Computed values

r2SCAN on HSE06 geometries gives Pt at an interstitial site in Si (charge +1, spin 1/2, about C2h symmetry, nucleus: Si with 4 Si at 2.32 to 2.58 Å and 1 Pt at 2.39 Å, with the most spin, mean of 2 alike) (remark: probably depends on the cell's size) a spin density integrated over the atom's Voronoi cell of 0.087 electrons.

r2SCAN on HSE06 geometries predicts that a pair made of Cl substituting for C and a missing Si atom in 4H-SiC (space group P6₃mc) (4H polytype, charge +2, spin 3/2, on the hexagonal site of Si and the quasi-cubic site of C, about Cs symmetry, nucleus: C with 4 Si at 1.88 to 1.89 Å, 2.91 Å from the atom with the most spin, mean of 4 alike) (remark: a state with opposed spins is lower; the ground state is unsure) has a spin density integrated over the atom's Voronoi cell of 0.047 electrons.

PBEsol on HSE06 geometries predicts that Ge substituting for Hf in ZrHfO₄ (space group Pc) (polar orthorhombic phase, Hf and Zr in alternate (001) planes, charge -1, spin 1/2, about C1 symmetry, nucleus: Zr with 7 O at 2.06 to 2.29 Å, 3.45 Å from the atom with the most spin) (remark: this charge is never the stable one) has a spin density integrated over the atom's Voronoi cell of 0.005 electrons.

r2SCAN on HSE06 geometries predicts that a pair made of As substituting for Si and an O interstitial in alpha-quartz SiO₂ (charge 0, spin 1/2, about C1 symmetry, nucleus: Si with 4 O at 1.61 to 1.62 Å, 2.98 Å from the atom with the most spin) has a spin density integrated over the atom's Voronoi cell of -0.003 electrons.

HSE06 predicts that Cu on Zr's site in monoclinic ZrO2 (space group P21/c) (charge 0, spin 1/2, about C1 symmetry, nucleus: Zr with 7 O at 2.04 to 2.27 Å, 4.74 Å from the atom with the most spin) has a spin density integrated over the atom's Voronoi cell of 0.001 electrons.

r2SCAN on HSE06 geometries gives N on O's site in HfO2 (space group Pca21) (charge +2, spin 1/2, on the O site with 3 Hf at a mean 2.10 Å, about C1 symmetry, nucleus: Hf with 7 O at 2.08 to 2.28 Å, 3.08 Å from the atom with the most spin) (remark: the electron may be partly the host's own) a spin density integrated over the atom's Voronoi cell of 0.009 electrons.

r2SCAN on HSE06 geometries predicts that an oxygen divacancy in zircon-type HfSiO₄ (charge -1, spin 1/2, about C1 symmetry, nucleus: O with 1 Si at 1.70 Å and 2 Hf at 2.08 to 2.22 Å, 4.08 Å from the atom with the most spin) (remark: this charge is never the stable one) has a spin density integrated over the atom's Voronoi cell of 0.018 electrons.

PBEsol on HSE06 geometries gives P substituting for Si in β-Si₃N₄ (charge 0, spin 1/2, about C1 symmetry, nucleus: Si with 4 N at 1.73 Å, 4.9 Å from the atom with the most spin) (remark: this charge is never the stable one) a spin density integrated over the atom's Voronoi cell of 0.011 electrons.